Calculated properties

r2SCAN+rVV10 run on tetragonal Nb5Si3(100)/cubic CaO(100) (remark: this method failed a lab check: work of separation) finished: work of separation = 1.32 J/m²
r2SCAN+rVV10 with HSE06 band edges run on P-421c Pd4Se(110) on P42/mnm SnO2(101), fit 2 (remark: this method failed a lab check: a barrier's change between two metals on one substrate) finished: electron barrier = 0.172 eV, hole barrier = 2.68 eV
r2SCAN+rVV10 run on Cd3TeS2 (Fdd2) finished: net moment = 0.0 μB/atom
r2SCAN+rVV10 with HSE06 band edges run on Pd(111) on ZrO2(001) (baddeleyite structure) finished: electron barrier = 1.78 eV